DFT results

We ran r2SCAN+rVV10 on a Cl atom (bonded to Si, and to W of the surface; one of 4 alike) of intact adsorbed Si2Cl6 on clean W(110) (adsorbed at a surface density of 0.88 × 10¹⁴ per cm²) (remark: at best metastable, as a reacted form is lower) and found that its interatomic distance between bonded Cl and Si atoms is 2.07 Å, its Cl–W(surf) bond length is 2.78 Å and its Δz above the uppermost heavy atom of the adsorbate-free surface is 2.8 Å.
We ran DFT-r2SCAN on Se on Si's site next to interstitial Cl in diamond cubic Si [Fd-3m] (charge 0, Cs symmetry) and found that its Cl-Si bond distance at the defect in the 64-site cell with one k-point is 2.064 Å and its net spin magnetic moment is 1 μB.